Calculated properties

| Compound | Case | Theory | Remark | Activation barrier relative to the adsorbed state [eV] | Transition state energy with respect to the separated reactants [eV] | Effective activation energy E_a,eff (largest uphill climb from any state to a later one) [eV] |
|---|---|---|---|---|---|---|
| β-Si3N4(0001) surface with 6.0 NH2 and 6.0 NH groups per nm² | etch step (*N)2(*NH)SiF + CH2F2(g) → (*N)2SiF2 + *NH(CH2F) (CH2F2 breaking the Si-N back bond (to *NH)), cell area 1.50 nm² | HSE06-D3(BJ)//r2SCAN+rVV10 | r2SCAN+rVV10 missed its lab check on barriers | 4.24 | 3.99 | 4.24 |